## amorphous InGaZnO_x (In/Ga/Zn molar ratio 1/2/1), Zn atom (bonded to 4 O; 3.56 Å from the defect) at interstitial H (charge -1; as H on metal; nearest metals In at 1.8 Å, Ga at 2.2 Å, Ga at 2.7 Å, Zn at 3.1 Å and In at 3.1 Å)
HSE06 on r²SCAN geometries results
remark: such values missed their lab check; a learned potential made the glass; usually not the lowest form at this charge
⁶⁷Zn quadrupole coupling constant (C_Q): -14.9 MHz

## InGaZnO4 in a low-density amorphous state at 4.75 g/cm³, Zn atom (bonded to 4 O at 1.85 to 2.18 Å), quenched, defect-free, sample ID 3
HSE06 on r²SCAN geometries results
remark: such values missed their lab check; a learned potential made the glass
⁶⁷Zn quadrupole coupling constant (C_Q): -37.2 MHz

## amorphous In-Zn oxide (In:Zn = 1:5), Zn atom (bonded to 4 O; 3.80 Å from the defect) at an O vacancy holding one H (charge +1; as H on metal; the missing O was bonded to 4 Zn; nearest metals Zn at 2.0 Å, Zn at 2.1 Å, Zn at 2.2 Å, Zn at 2.6 Å and Zn at 3.6 Å)
HSE06 on r²SCAN geometries results
remark: such values missed their lab check; a learned potential made the glass; includes a lasting rearrangement of the glass
⁶⁷Zn quadrupole coupling constant (C_Q): 16.0 MHz

## amorphous In-Ga-Zn oxide (In:Ga:Zn = 1:3:6), Zn atom (bonded to 4 O; 3.76 Å from the defect) (the lower in coupling of 2 such) at an O vacancy (charge 0; the missing O was bonded to 1 In, 1 Ga and 2 Zn; nearest metals Ga at 1.7 Å, Zn at 1.7 Å, Zn at 1.9 Å, In at 2.8 Å and Ga at 3.5 Å)
DFT-r2SCAN results
remark: such values missed their lab check; a learned potential made the glass; the sign means little, as η is near 1
⁶⁷Zn quadrupole coupling constant (C_Q): -13.6 MHz
EFG tensor asymmetry: 0.92

## amorphous In-Ga-Zn oxide (In:Ga:Zn = 4:2:3), Zn atom (bonded to 4 O at 1.93 to 2.01 Å), defect-free, quenched sample 1
LAK on r²SCAN geometries results
remark: such values missed their lab check; a learned potential made the glass; the sign means little, as η is near 1
⁶⁷Zn quadrupole coupling constant (C_Q): 14.1 MHz

## amorphous indium zinc oxide with an atomic In:Zn ratio of 1:3, Zn atom (bonded to 4 O at 1.92 to 2.15 Å), quenched, defect-free, sample ID 3
r²SCAN with semicore states results
remark: such values missed their lab check; a learned potential made the glass
⁶⁷Zn quadrupole coupling constant (C_Q): -26.0 MHz

## amorphous InGaZnO_x (In/Ga/Zn molar ratio 1/1/4), Zn atom (bonded to 4 O; to 5 O without the defect; 2.54 Å from the defect) at interstitial H (charge -1; as H on metal; nearest metals Ga at 1.5 Å, In at 2.3 Å, Zn at 2.5 Å, Zn at 2.5 Å and Zn at 3.1 Å)
LAK on r²SCAN geometries results
remark: such values missed their lab check; a learned potential made the glass; usually not the lowest form at this charge; includes a lasting rearrangement of the glass
⁶⁷Zn quadrupole coupling constant (C_Q): 36.6 MHz

## amorphous In-Ga-Zn oxide (In:Ga:Zn = 2:1:2), Zn atom (bonded to 4 O at 1.94 to 2.05 Å), defect-free, quenched sample 4
LAK on r²SCAN geometries results
remark: such values missed their lab check; a learned potential made the glass
⁶⁷Zn quadrupole coupling constant (C_Q): 14.7 MHz

## amorphous indium zinc oxide with an atomic In:Zn ratio of 1:1, Zn atom (bonded to 5 O; to 4 O without the defect; 2.73 Å from the defect) at interstitial H (charge -1; as a hydroxyl; nearest metals Zn at 2.4 Å, Zn at 2.6 Å, Zn at 2.7 Å, Zn at 2.7 Å and Zn at 2.9 Å)
LAK on r²SCAN geometries results
remark: such values missed their lab check; a learned potential made the glass; it may ionize in a larger cell; metals trap two of the electrons, and in HSE06 such forms are almost never as stable as charge +1; includes a lasting rearrangement of the glass
⁶⁷Zn quadrupole coupling constant (C_Q): 17.3 MHz

## amorphous InGaZnO_x (In/Ga/Zn molar ratio 1/1/2), Zn atom (bonded to 4 O; 3.43 Å from the defect) at an O vacancy holding one H (charge -1; as H on metal; the missing O was bonded to 2 Ga and 1 Zn; nearest metals In at 1.8 Å, Zn at 2.1 Å, Ga at 2.7 Å, In at 3.0 Å and Ga at 3.1 Å)
HSE06 on r²SCAN geometries results
remark: such values missed their lab check; a learned potential made the glass; it may ionize in a larger cell; metals trap two of the electrons, and in HSE06 such forms are almost never as stable as charge +1; the sign means little, as η is near 1
⁶⁷Zn quadrupole coupling constant (C_Q): -16.5 MHz

## amorphous InGaZnO_x (In/Ga/Zn molar ratio 1/4/1), Zn atom (bonded to 4 O; to 5 O without the defect; 3.24 Å from the defect) at interstitial H (charge -1; as H on metal; nearest metals Ga at 1.6 Å, Ga at 2.9 Å, Ga at 3.1 Å, In at 3.2 Å and In at 3.2 Å)
LAK on r²SCAN geometries results
remark: such values missed their lab check; a learned potential made the glass; usually not the lowest form at this charge; includes a lasting rearrangement of the glass
⁶⁷Zn quadrupole coupling constant (C_Q): 16.9 MHz

## amorphous gallium zinc oxide with an atomic Ga:Zn ratio of 1:2, Zn atom (bonded to 4 O; 3.44 Å from the defect) at interstitial H (charge +1; as a hydroxyl; nearest metals Zn at 2.5 Å, Zn at 2.7 Å, Zn at 2.8 Å, Ga at 2.8 Å and Ga at 3.1 Å)
DFT-r2SCAN results
remark: such values missed their lab check; a learned potential made the glass; includes a lasting rearrangement of the glass
⁶⁷Zn quadrupole coupling constant (C_Q): 33.3 MHz
EFG tensor asymmetry: 0.85

## amorphous InGaZnO_x (In/Ga/Zn molar ratio 5/1/3), Zn atom (bonded to 4 O; 2.95 Å from the defect) at an O vacancy (charge 0; the missing O was bonded to 1 Ga and 2 Zn; nearest metals Ga at 1.6 Å, Zn at 1.7 Å, Zn at 1.7 Å, Zn at 3.0 Å and Zn at 3.2 Å)
HSE06 on r²SCAN geometries results
remark: such values missed their lab check; a learned potential made the glass
⁶⁷Zn quadrupole coupling constant (C_Q): 24.3 MHz

## amorphous gallium zinc oxide with an atomic Ga:Zn ratio of 1:5, Zn atom (bonded to 3 O; 3.83 Å from the defect) at an O vacancy (charge 0; the missing O was bonded to 4 Zn; nearest metals Zn at 1.6 Å, Zn at 1.7 Å, Zn at 1.7 Å, Zn at 1.9 Å and Zn at 3.7 Å)
DFT-r2SCAN results
remark: such values missed their lab check; a learned potential made the glass
⁶⁷Zn quadrupole coupling constant (C_Q): 58.7 MHz
EFG tensor asymmetry: 0.29

## amorphous InGaZnO_x (In/Ga/Zn molar ratio 3/1/2), Zn atom (bonded to 4 O; to 5 O without the defect; 3.76 Å from the defect) at an O vacancy (charge 0; the missing O was bonded to 2 In, 1 Ga and 1 Zn; nearest metals Ga at 1.5 Å, In at 1.9 Å, Zn at 2.0 Å, In at 2.6 Å and Ga at 3.0 Å)
LAK on r²SCAN geometries results
remark: such values missed their lab check; a learned potential made the glass
⁶⁷Zn quadrupole coupling constant (C_Q): 27.4 MHz

## amorphous gallium zinc oxide with an atomic Ga:Zn ratio of 1:1, Zn atom (bonded to 4 O; 3.48 Å from the defect) at interstitial H (charge -1; as H on metal; nearest metals Ga at 1.6 Å, Zn at 2.4 Å, Ga at 3.0 Å, Ga at 3.2 Å and Zn at 3.3 Å)
LAK on r²SCAN geometries results
remark: such values missed their lab check; a learned potential made the glass; usually not the lowest form at this charge
⁶⁷Zn quadrupole coupling constant (C_Q): -14.5 MHz